Calculated properties

Q: What does PBEsol on HSE06 geometries give for the complex formed by substitutional carbon and substitutional gold in c-Si (charge -1, spin 1, about C3v symmetry, nucleus: Si with 4 Si at 2.36 Å, 7.69 Å from the atom with the most spin, mean of 6 alike) (remark: the isotropic part lacks core polarization)?
A: The isotropic hyperfine interaction with the ²⁹Si nucleus is -3.71 MHz and the axial component b of the ²⁹Si hyperfine tensor (A∥ = a + 2b) is -1.06 MHz.